Calculated properties

Within r2SCAN, C2 Ca1 (P1̄, triclinic) (P1̄ (form 2) before relaxation) is found to have a calculated E_gap of 2.36 eV. Ga1 Lu1 N3 Y1 (Imm2, orthorhombic) (pressurized to 3 GPa) was studied in PBE, where its reciprocal of the direction-averaged inverse hole effective mass equals 0.513 m_e. Within PBEsol, Cd3 Hg1 Te4 (P4̄3m, cubic) (pressurized to 2 GPa) is found to have a unit-cell edge length a of 6.409 Å, a calculated density of 6.612 g cm⁻³, an average nearest-neighbour interatomic distance of 2.773 Å, a minimum distance from Hg to its nearest neighbors of 2.786 Å, a maximum distance from Hg to its first-shell neighbors of 2.786 Å and a volume strain εV of -4.201 %. Within rev-vdW-DF2, Ag1 Br1 Cl1 In1 (Amm2, orthorhombic) (-1% uniaxial deformation along [100]) is found to have a me* of 0.39 m_e. Sb1 Sc1 Se1 Te2 (R3m, rhombohedral) was studied in PBE+D3(BJ), where its calculated density equals 5.997 g cm⁻³, its average nearest-neighbour interatomic distance equals 2.861 Å, its unit-cell edge length a equals 4.056 Å, its lattice parameter c equals 29.21 Å and its mean bond length between the Sc site and its 6 nearest neighbours equals 2.829 Å. LuRe6Sn6 (P6/mmm) (+1.2% biaxial strain in the (0001) plane) was studied in PBEsol, where its perpendicular strain ε⊥ along the (0001) normal equals -0.903 %. O8 Pb1 Si2 Sn1 (Pmmm, orthorhombic) was studied in PBE0@PBE, where its calculated min. direct gap equals 2.463 eV. Ba3ZrSn2O9 (P4/mmm) was studied in PBEsol, where its atomic volume equals 14.2 Å3/atom. zinc-blende MnSe was studied in MACE-MPA-0 (machine-learned potential) (remark: not the ground state), where its formation energy equals -0.41 eV atom⁻¹. Measurements on MnSe (cubic, Fm-3m) find a formation enthalpy of -149 kJ/mol (298 K). A 2D form of S1 Se1 W1 (uniaxially strained in-plane by +1%, normal to a shortest lattice vector) was studied in PBE0@PBE, where its calculated E_gap equals 2.86 eV. Within PBEsol, Cd1 Mg1 Te2 (R3m, rhombohedral) ((0001) plane strained biaxially by -3%, remaining dimensions unchanged) is found to have a me* of 0.12 m_e. B3 N2 P1 (P6̄m2, hexagonal) was studied in rev-vdW-DF2, where its lowest optical phonon frequency at Γ (imaginary shown as negative) equals -396.5 1/cm. Within MACE-MPA-0 (machine-learned potential), Ca2 In2 O5 (Ima2, orthorhombic) (ε_biax = +1% in the (001) plane) is found to have a total energy per atom referenced to zero strain of 1.817 meV/atom and a mean in-plane normal stress in the tension-positive convention of 1.946 GPa. P2O2Se (I4/mmm) was studied in MACE-MPA-0 (machine-learned potential), where its formation energy equals -0.23 eV atom⁻¹. Hf1 Si4 Ti2 Zr1 (Pm, monoclinic) (ε_biax = +2.4% in the (001) plane) was studied in revTPSS, where its DOS within ~0.2 eV of EF equals 0.284 states/eV per atom. Hf3 N8 Si3 (R3, rhombohedral) was studied in r2SCAN, where its atomic volume equals 11.6 Å3/atom.